Calculated properties

crystal, system, functional, remark, result
H penetration TS at CoSi2(111) (Si-terminated), "θ_H = 2.0 atoms/nm², between the lowest surface minimum and the lowest subsurface minimum at depth ≤ 2.58 Å", rev-vdW-DF2, -, largest displacement of a host atom 0.49 Å; strain energy of the host lattice 0.53 eV
atomic silicon on Ru(0001), "silicon coverage of 1.7 nm⁻², most stable position", rev-vdW-DF2, -, largest displacement of a host atom 0.09 Å; strain energy of the host lattice 0.15 eV
interstitial F in the subsurface of Ni/Si-terminated NiSi(111), "axes b < a < c, the most weakly bound atom of an adsorbed layer of 5.2 F atoms/nm² (4 per cell), with the others left on the surface, most stable site 2.15 to 4.3 Å deep", rev-vdW-DF2, -, "largest displacement of a host atom (in the cell, from all its F atoms together) 1.13 Å; strain energy of the host lattice (in the cell, from all its F atoms together) 2.23 eV"
atomic N on the Mo(110) surface, "the most weakly bound atom of an adsorbed layer of 10.7 N atoms/nm² (6 per cell), with the others left on the surface, most stable site", rev-vdW-DF2, -, "largest displacement of a host atom (in the cell, from all its N atoms together) 0.47 Å; strain energy of the host lattice (in the cell, from all its N atoms together) 1.74 eV"
atomic boron on Ta(110), "boron coverage of 1.6 nm⁻², most stable position", rev-vdW-DF2, -, largest displacement of a host atom 0.32 Å; strain energy of the host lattice 0.55 eV
atomic O on the Al/Ir-terminated IrAl(110) surface, "2.0 O atoms/nm², most stable site", rev-vdW-DF2, -, largest displacement of a host atom 0.12 Å; strain energy of the host lattice 0.18 eV
subsurface interstitial N under the Si-terminated tetragonal MoSi2(112) surface, "1.2 N atoms/nm², most stable site 2.15 to 4.3 Å deep", rev-vdW-DF2, -, largest displacement of a host atom 0.49 Å; strain energy of the host lattice 1.35 eV
atomic N on the Pt(111) surface, "2.1 N atoms/nm², most stable site", rev-vdW-DF2, -, largest displacement of a host atom 0.14 Å; strain energy of the host lattice 0.22 eV
O penetration TS at Al3Ti(110) (Al-terminated), "5.7 O/nm² (4/cell), weakest-bound adatom, surface ↔ subsurface (≤ 2.15 Å deep), most stable site of each, rest on the surface", rev-vdW-DF2, the saddle leads to a state with another adatom moved, "largest displacement of a host atom (in the cell, from all its O atoms together) 0.60 Å; strain energy of the host lattice (in the cell, from all its O atoms together) 1.25 eV"
atomic H on the Rh(111) surface, "1.8 H atoms/nm², most stable site", rev-vdW-DF2, -, largest displacement of a host atom 0.04 Å; strain energy of the host lattice 0.02 eV
interstitial F in the subsurface of Al/Sc-terminated Al3Sc(111), "10.3 F/nm² adlayer (9 per cell), weakest-bound atom placed in its most stable position 2.15 to 4.3 Å beneath the surface, all others adsorbed", rev-vdW-DF2, -, "largest displacement of a host atom (in the cell, from all its F atoms together) 0.45 Å; strain energy of the host lattice (in the cell, from all its F atoms together) 2.09 eV"
atomic O on the Ru/Si-terminated CsCl-type RuSi(110) surface, "weakest-bound of 4 O_ads per cell (5.5 nm⁻²), lowest-energy site, the rest coadsorbed", rev-vdW-DF2, "the layer reconstructs the surface, and other reconstructions may be lower", "largest displacement of a host atom (in the cell, from all its O atoms together) 1.24 Å; strain energy of the host lattice (in the cell, from all its O atoms together) 3.15 eV"
subsurface interstitial B under the Si-terminated C54-TiSi2(111) surface, "axes a < b < c, 1.5 B atoms/nm², most stable site 2.15 to 4.3 Å deep", rev-vdW-DF2, the clean surface is partly reconstructed, largest displacement of a host atom 0.37 Å; strain energy of the host lattice 1.21 eV
C absorbed interstitially just under the Al-terminated (001) surface of CuAl2 (θ phase), "1.4 carbon atoms per nm², in the most stable of the sites lying up to 2.15 Å under the surface", rev-vdW-DF2, -, largest displacement of a host atom 0.70 Å; strain energy of the host lattice 0.63 eV
N penetration TS at TaSi2(10-12) (Si-terminated), "θ_N = 1.0 atoms/nm², between the lowest surface minimum and the lowest subsurface minimum at depth ≤ 2.15 Å", rev-vdW-DF2, -, largest displacement of a host atom 0.92 Å; strain energy of the host lattice 1.06 eV
adsorbed H atom on NiSi2(111) with Si termination, "weakest-bound of 5 H_ads per cell (9.8 nm⁻²), lowest-energy site, the rest coadsorbed", rev-vdW-DF2, -, "largest displacement of a host atom (in the cell, from all its H atoms together) 0.19 Å; strain energy of the host lattice (in the cell, from all its H atoms together) 0.34 eV"